crystal  case  method  remark  isotropic hyperfine constant a_iso of vanadium-51 [MHz]  axial anisotropy (A_∥ − A_iso)/2 of the ⁵¹V hyperfine tensor [MHz]
4H-silicon carbide  vanadium substituting for silicon, 4H polytype, charge 0, spin 1/2, on the quasi-cubic site of Si, about Cs symmetry, nucleus: V with 4 C at 1.95 to 1.99 Å, part of the defect and with the most spin  r2SCAN on HSE06 geometries  transition-metal guests' couplings missed their lab check; the orbital term is left out, and may be large  -13.7  -81.6